Calculations on SnPtS2Se2 (space group P-6m2) with HSE06 (remark: doubtful: it includes the strain energy of another functional's geometry) yield a formation energy per atom of -0.04 eV/atom.
Calculations on Cu3Mg2Ni (space group #166) with PBEsol yield a formation energy per atom of -0.15 eV/atom.
With r²SCAN+rVV10+SOC, we obtain for InLiSc2 (space group #63) a formation energy per atom of -0.31 eV/atom.
Calculations on IrNiPtTa (space group #47) with PBEsol yield a formation energy per atom of -0.57 eV/atom.
With r²SCAN+D3(BJ), we obtain for chalcopyrite AgAlS2 (remark: doubtful: it includes the strain energy of another functional's geometry) a formation energy per atom of -0.95 eV/atom.
With r2SCAN, we obtain for SeSn3Te2 (space group #164) a formation energy per atom of -0.31 eV/atom.
With SevenNet-l3i5 (machine-learned potential), we obtain for F6PbSr (space group #148) a formation energy per atom of -2.70 eV/atom.
With r2SCAN, we obtain for Hf2Nb4CN5 (space group P3m1) a formation energy per atom of -1.29 eV/atom.
Calculations on GaAl2P3 (space group C2221) with r2SCAN yield a formation energy per atom of -0.67 eV/atom.
Calculations on Al7Ir (space group #47) with HSE06 yield a formation energy per atom of -0.29 eV/atom.
With HSE06, we obtain for Sc3Zr (space group #123) (remark: doubtful: it includes the strain energy of another functional's geometry) a formation energy per atom of 0.05 eV/atom.
Calculations on 6H-SZn with HSE06 (remark: doubtful: it includes the strain energy of another functional's geometry) yield a formation energy per atom of -0.97 eV/atom. When SZn (β, F-43m) is measured, the formation enthalpy is -203 kJ/mol.
Calculations on AuNi3Sn2 (space group #164) with PBEsol yield a formation energy per atom of -0.17 eV/atom.
Calculations on Ba4PBiO (space group I4mm) with rSCAN (remark: doubtful: it includes the strain energy of another functional's geometry) yield a formation energy per atom of -1.68 eV/atom.
Calculations on Pb2SnNbO6 (space group R3m) with r2SCAN yield a formation energy per atom of -1.84 eV/atom.
Calculations on KCuGaBO4 (space group I-4) with HSE06 yield a formation energy per atom of -1.68 eV/atom.
With MS2, we obtain for Cs2N2Se (space group #166) (remark: doubtful: it includes the strain energy of another functional's geometry) a formation energy per atom of -0.70 eV/atom.
Calculations on CaNbNO2 (space group P4mm) with rSCAN yield a formation energy per atom of -2.52 eV/atom.
Calculations on LiRuF6 (space group P312) with RPA@r²SCAN yield a formation energy per atom of -2.04 eV/atom.
Calculations on CaPt3B (space group P-6m2) with PBEsol yield a formation energy per atom of -0.73 eV/atom.
With PBEsol, we obtain for Ba2O6SeZn (space group #225) a formation energy per atom of -1.85 eV/atom.
With HSE06, we obtain for MgYAg2Si2 (space group P-3m1) (remark: doubtful: it includes the strain energy of another functional's geometry) a formation energy per atom of -0.35 eV/atom.
With PET-OMAD-S (machine-learned potential), we obtain for Ta2Sn (space group I4/mmm) a formation energy per atom of -0.02 eV/atom.
With PBEsol, we obtain for Li2Na2P2Sr (space group #166) a formation energy per atom of -0.69 eV/atom.